With PET-OMat-S (machine-learned potential), we obtain for a sheet of Ga2SeTe2 a formation energy of -0.23 eV per atom.

With PET-OMat-S (machine-learned potential), we obtain for Ir3CdN in Pm-3m, no. 221 a formation energy of 0.53 eV per atom.

Calculations on delta-Al3Ni2 in P-3m1 with SevenNet-l3i5 (machine-learned potential) yield a formation energy of -0.65 eV per atom. In experiments on it, the formation enthalpy is -282.4 kJ/mol, or -0.5854 eV/atom (hexagonal, 298 K).

Calculations on bismuth monoselenide in F-43m, no. 216 with r²SCAN+D3(BJ) (remark: doubtful: it includes the strain energy of another functional's geometry) yield a formation energy of 0.14 eV per atom. Experiment gives BiSe (P-3m1) a formation enthalpy of -46.1 kJ/mol (298.15 K).